Calculated properties

According to r2SCAN ΔSCF on r2SCAN+rVV10 geometries, a Ti atom (in C8H19O3Ti; bonded to 3 O, and to 2 O of the surface) of the adsorbed product of the step O-Ti(OtBu)3* + H2O → O-Ti(OH)(OtBu)2* + tBuOH (earlier: Ti(OtBu)4 binds at O-H and loses OtBu as tBuOH) on anatase TiO<sub>2</sub>(001) hydroxylated to 4.7 terminal OH groups/nm² (surface coverage 0.78 nm⁻²) (remark: its lab check passed, but had no case like this; the real surface's full reconstruction is left out; the product may have lower forms; less sure for a transition metal in a compound) has a Ti 2p3/2 binding energy shift relative to the substrate peak of -0.59 eV, an initial-state contribution to the Ti 2p3/2 core-level shift relative to the substrate peak of -0.99 eV and a core-hole screening contribution to the Ti 2p3/2 BE shift relative to the substrate signal of 0.40 eV.